Compound & Case & Theory & Remark & Energy change of reaction from isolated reactants to adsorbed products [eV] \\
\hline
pristine Ru(10-10) & reaction BuSH → SBu* + H* (by S-H scission; BuSH = butanethiol), 0.92 nm² periodic slab model & rev-vdW-DF2//r2SCAN+rVV10 & not checked against measurements; its electronic state is in doubt; r2SCAN+rVV10's magnetism here may be an artefact & -3.09 \\
pristine Mo(110) & reaction Ru(tmm)(CO)3 → Ru(tmm)(CO)3* (between the inhibitors; Ru(tmm)(CO)3 = tricarbonyl(trimethylenemethane)ruthenium) at a full inhibitor layer of bis(dimethylamino)dimethylsilane (bound by SiMe2(NMe2)2 → SiC6H17N2* + ½ H2; 2.0 per nm²), 1.54 nm² periodic slab model & r2SCAN+rVV10 & not checked against measurements; the inhibitors move aside, over an unknown barrier & -3.89 \\